Computed values

## orthorhombic OsTa5 (space group Cmmm)
r²SCAN results
density of states within about 0.2 eV of the Fermi level: 0.766 states/eV per atom

## V2ReS6 (space group Cm)
vdW-DF3-opt2 results
density of states within about 0.2 eV of the Fermi level: 0.438 states/eV per atom

## orthorhombic Al2Ti (space group Cmcm), with the lattice vectors of TiSi2
HSE06 results
density of states within about 0.2 eV of the Fermi level: 0.391 states/eV per atom

## hexagonal AgCu2InPd2 (space group P-6m2), 16 GPa
LDA results
density of states within about 0.2 eV of the Fermi level: 0.339 states/eV per atom